First-principles data

| compound | symmetry | case | functional | remark | result |
|---|---|---|---|---|---|
| clean InAs(110) surface | - | neutral Te atom on As's site, 1.57 nm² cell | r2SCAN+rVV10 | this method missed its lab check; may include the trapping of the dopant's carrier | E_seg (layer 6 → top layer), negative if favorable -0.83 eV; E_seg (layer 6 → layer 2), negative if favorable -0.25 eV; E_seg (layer 6 → layer 3), negative if favorable -0.15 eV; energy change on moving the atom from the sixth to the fourth layer 0.01 eV |
| (101) face of alpha-cristobalite SiO2 carrying 4.9 hydroxyls per square nanometre as single silanols | - | adsorbed product of the step O-SbCl2* + Se(SiMe3)2 → O-SbCl(Se(SiMe3))* + SiMe3Cl (earlier: SbCl3 binds at O-H and loses Cl as HCl), coverage 0.61 per nm² | r2SCAN on r2SCAN+rVV10 geometries | the product may have lower forms | E_vac(with adsorbate) − E_vac(without adsorbate) -0.16 eV |
| parallel-stacked bilayer MoSi2N4 (AbBcBbA BcCaCcB) | - | under a vertical pressure of 1 GPa, sites lettered from the bottom, anions in capitals | LDA | not checked against measurements | interlayer gap Δz between the interfacial atomic planes 2.881 Å; Δφ (electrostatic potential in vacuum, above minus below) 178.4 mV; rigid-layer shear mode frequency 19.8 1/cm; layer-breathing phonon frequency with the layers treated as rigid 35.1 1/cm; change in average atomic-site electrostatic potential from the bottom layer to the top layer 173.4 mV |
| t-phase ZrO2 (P42/nmc) with 12.5% Gd (cation-site basis) and 3.12% compensating O vacancies (O-site basis) | - | clamped to the polar phase's (001) plane at +2% biaxial strain, in its own lowest orientation, one quasi-random Zr28Gd4O62 cell | r2SCAN+rVV10 | not checked against measurements; the tetragonal cell is distorted, and is tetragonal only on average | shortest edge length of the pseudo-cubic unit cell 5.121 Å; pseudocubic lattice parameter bpc, with apc ≤ bpc ≤ cpc 5.212 Å; longest pseudocubic lattice parameter 5.399 Å |
| ZnTe | F-43m | Al on Zn's site next to N on Te's site, charge 0, C3v symmetry, local vibrational mode: the 3rd highest of 4 found about its light atoms | r²SCAN | further local modes may be missing | ν_harm(¹⁵N) − ν_harm(¹⁴N) for isotopic substitution of the defect N -1.8 1/cm |
| amorphous In-Zn oxide (In:Zn = 1:5) | - | O atom (of a hydroxyl; neighbours Zn at 1.95 Å (which has 4 O), Zn at 2.07 Å (4 O), Zn at 2.17 Å (4 O); H at 1.011 Å; 1.01 Å from the defect) at interstitial H (charge +1; as a hydroxyl; nearest metals Zn at 2.3 Å, Zn at 2.4 Å, Zn at 2.8 Å, Zn at 2.8 Å and Zn at 2.8 Å) | LAK with a full core hole on r2SCAN geometries | such values missed their lab check; a learned potential made the glass | shift in the O K-edge absorption threshold with respect to the same atom without the defect 1.73 eV; O K-edge XANES centroid shift (same atom, with defect minus without) 1.28 eV |
| zinc-blende SiGe | F-43m | Ag on Si's site, an ordered alloy, net spin 2 μB at charge +1 and 1 μB at charge 0 | DD-r2SCAN | the spin is unsure; such values missed their lab check | vertical PL energy, conduction band electron captured by the defect at q = +1 0.90 eV; vertical absorption energy for exciting an electron from the defect at charge 0 to the conduction band 0.98 eV; Eem for hole capture at q = 0 (vertical, if radiative) 0.12 eV; vertical hole photoionization energy of the defect in charge state +1 0.19 eV |
| the first transition state in the aqueous oxidation of the Ge-Si bond of Ge(GeH3)(SiH3)(OH)-SiH3 (a cluster model of SiGe) by peracetic acid | - | 3 further explicit waters, etchant at 1 mol/L, multistep oxidation; at this point: Si-O forms | B3LYP-D4/C-PCM | the vibrations don't confirm a saddle | imag. freq. (abs. value) 22 1/cm |